Q: What does r2SCAN+rVV10 give for monoclinic Ba₁₆GeO₁₇ (P2₁/m)?
A: The ΔHf is -2.7 eV atom⁻¹.

Q: What does DFT (r2SCAN) give for rhombohedral YInTeSe (R3m)?
A: The ΔHf is -1.3 eV atom⁻¹.

Task: estimate the r2SCAN+rVV10 result for monoclinic Sr₂ZnSb₂ (Pm).
Answer: ΔHf -1.0 eV atom⁻¹

Task: estimate the DFT (r2SCAN) result for Sc4S3 (Cmmm).
Answer: ΔHf -1.8 eV atom⁻¹

Task: estimate the hybrid DFT (HSE06) result for monoclinic Cr(SO₄)F (C2/c).
Answer: ΔHf -1.9 eV atom⁻¹

Q: What does r2SCAN+rVV10 give for orthorhombic Ga₂GeTe (Pmc2₁)?
A: The ΔHf is -0.2 eV atom⁻¹.

Task: estimate the DFT (r2SCAN) result for rhombohedral Zn₃InPTe₃ (R3m).
Answer: ΔHf -0.5 eV atom⁻¹

Q: What does r2SCAN+rVV10 give for rhombohedral PtSiS (R3)?
A: The ΔHf is -0.8 eV atom⁻¹.

Task: estimate the r2SCAN+rVV10 result for RbK2CoV2O8 (C2/m).
Answer: ΔHf -2.3 eV atom⁻¹

Task: estimate the r2SCAN+rVV10 result for tetragonal Zr₂Nb₄In (I4/mmm).
Answer: ΔHf -0.1 eV atom⁻¹

Task: estimate the r2SCAN+rVV10 result for cubic CoN (cobalt mononitride) (F-43m).
Answer: ΔHf 0.1 eV atom⁻¹

Q: What does r2SCAN+rVV10 give for CuGaTeSe (Cc)?
A: The ΔHf is -0.4 eV atom⁻¹.

Q: What does DFT (r2SCAN) give for orthorhombic FeZn₃ (Pmmn)?
A: The ΔHf is 0.1 eV atom⁻¹.

Task: estimate the DFT (r2SCAN) result for rhombohedral Cr₂Rh₄Ga₇ (R-3m).
Answer: ΔHf -0.5 eV atom⁻¹

Task: estimate the DFT (r2SCAN) result for orthorhombic Pd₅Au₂In₂ (Cmcm).
Answer: ΔHf -0.4 eV atom⁻¹

Q: What does r2SCAN+rVV10 give for Ir2Te5 (Pnnm)?
A: The ΔHf is -0.3 eV atom⁻¹.